Computed values

When the Sr-Pt-Al compound SrPtAl6 (P4/mmm) is calculated with SCAN (remark: doubtful), the electronic density of states near the Fermi level (within about 0.4 eV) is 0.261 states/eV per atom.